{"formula": "CdCuNb₈", "sg": "P4mm, no. 99", "xc": "r2SCAN", "net magnetic moment [μB/atom]": 0.00}
{"formula": "AgBaSeF", "sg": "P4/nmm, no. 129", "xc": "r2SCAN", "volume [Å³/atom]": 22.5}